Computed values

Compound; Space group; System; Functional; Remark; Activation energy for net-transport (not tracer) diffusion of Hf along the a axis at 300 °C [eV]; Base-10 logarithm of the net-transport diffusion coefficient of hafnium along [100], as distinct from its tracer value, in cm²/s at 100 °C; Base-10 logarithm of the net-transport diffusion coefficient of hafnium along [100], as distinct from its tracer value, in cm²/s at 300 °C; Base-10 logarithm of the net-transport diffusion coefficient of hafnium along [100], as distinct from its tracer value, in cm²/s at 400 °C; Frequency factor D_0 for net Hf transport along a (not the tracer value) [cm²/s]; Activation volume for net-transport (non-tracer) diffusion of Hf along the a axis [atomic volumes]
hafnium monosilicide; Pnma; Hf excess of 0.2 at.%; r2SCAN + transition-state theory with r2SCAN vibrations; "this method missed its lab check on diffusion in compounds; a lower path may exist"; 3.53; -51.4; -34.6; -30.1; 0.0003; 0.64